Calculations on tetragonal Rb<sub>4</sub>OCl<sub>2</sub> [I4/mmm, no. 139] with HSE06 yield a calculated band gap of 1.69 eV. With r2SCAN+rVV10, we obtain for tetragonal CrI<sub>2</sub> [I4<sub>1</sub>/amd, no. 141] a calculated least direct gap of 0.85 eV. Calculations on cubic Cs<sub>3</sub>VO<sub>4</sub> [I-43m, no. 217] with r2SCAN yield an energy of formation of -2.26 eV per atom. Calculations on monoclinic AgTiF<sub>6</sub> [C2, no. 5] with r2SCAN+U yield an energy of formation of -2.69 eV per atom. Calculations on MnCrI4 [P2/c] with r2SCAN+U yield a density of 4.74 g/cm³ and an energy above competing phases of 13 meV/atom. With r2SCAN, we obtain for tetragonal PbCu<sub>2</sub>Pd<sub>4</sub>O<sub>8</sub> [I4/mmm, no. 139] an energy of formation of -0.76 eV per atom. Calculations on hexagonal CaIr<sub>3</sub>Ge<sub>2</sub> [P6/mmm, no. 191] with r2SCAN yield a density of 12.24 g/cm³, an energy above competing phases of 59 meV/atom, a cohesive energy of 5.76 eV/atom and a states at Fermi level of 0.40 per eV per atom. In the lab, BiI3 (R-3) shows a cohesive energy of 1.62 eV per atom (heats of formation). In the lab, BiI3 (hexagonal layered, R-3) shows a density of 5.8 g/cm³. Calculations on orthorhombic BiI<sub>3</sub> [Cmcm, no. 63] with PBE yield a density of 4.67 g/cm³, an energy above competing phases of 80 meV/atom and a cohesive energy of 2.02 eV/atom. Calculations on NiRh3Pt [Cm] with PBE yield a volume of 13.8 Å³ per atom. With r2SCAN, we obtain for CeRe2B6 [Immm] a bulk modulus of 274 GPa. Calculations on orthorhombic K<sub>2</sub>NaFeO<sub>3</sub> [Cmme, no. 67] with r2SCAN yield a largest atomic moment of 3.51 μB, a magnetisation of 0.00 T and a lead of parallel spins over the best other order of -234 meV per magnetic atom. With a learned potential, on a structure that the potential relaxed and DFT didn't, we obtain for rhombohedral Li<sub>2</sub>FeSi<sub>2</sub> [R-3m, no. 166] a volume by a learned potential, on a structure that it relaxed and DFT didn't of 12.06 Å³ per atom, a formation energy by a learned potential, on a structure that it relaxed and DFT didn't of -0.203 eV per atom and an energy above rivals by a learned potential, on a structure that it relaxed and DFT didn't of 117 meV per atom. With r2SCAN, we obtain for orthorhombic CuMnFeTe<sub>3</sub> [Imm2, no. 44] an energy of formation of -0.20 eV per atom. Calculations on rhombohedral Ba<sub>3</sub>Pb<sub>5</sub>O<sub>12</sub> [R3, no. 146] with r2SCAN yield a calculated band gap of 0.54 eV. Calculations on monoclinic LiAc<sub>2</sub>TaO<sub>6</sub> [P2<sub>1</sub>/c, no. 14] with HSE06 yield a calculated band gap of 5.74 eV. With r2SCAN, we obtain for calcium ferrite-type CaAl<sub>2</sub>O<sub>4</sub> a calculated least direct gap of 5.47 eV. With r2SCAN+rVV10, we obtain for U2Ru5PdC2 [P4/mmm] (remark: the magnetic order is undecided) a largest atomic moment of 2.31 μB, a magnetisation of 0.00 T, a size of the spin polarisation at Fermi level of 0.0 % and a lead of parallel spins over the best other order of -4 meV per magnetic atom. Calculations on orthorhombic MnCrO<sub>4</sub> [Cmcm, no. 63] with PBE yield an energy of formation of -1.75 eV per atom. With PBE0, we obtain for monoclinic MgHfO<sub>3</sub> [C2/m, no. 12] a calculated band gap of 6.80 eV. With r2SCAN+rVV10, we obtain for monoclinic KLiPdS<sub>2</sub> [C2/m, no. 12] an energy of formation of -1.00 eV per atom. With PBE, we obtain for triclinic Ni<sub>2</sub>Mn<sub>5</sub>O<sub>12</sub> [P-1, no. 2] an energy of formation of -1.47 eV per atom. Calculations on orthorhombic Ca<sub>5</sub>Mn<sub>2</sub>O<sub>8</sub> [Immm, no. 71] with r2SCAN yield a largest atomic moment of 4.28 μB, a magnetisation of 0.00 T and a lead of parallel spins over the best other order of -3 meV per magnetic atom. Calculations on Tl2HgO2 [C2/m] with the learned potential PET-MAD, at its own relaxed structure and not DFT's yield a volume, as a learned potential alone relaxes it of 22.48 Å³ per atom, a formation energy, as a learned potential alone relaxes it of -0.659 eV per atom and an energy above rivals, as a learned potential alone relaxes it of -39 meV per atom. With r2SCAN, we obtain for tetragonal LiGdS<sub>2</sub> [I4<sub>1</sub>/amd, no. 141] an energy of formation of -2.07 eV per atom.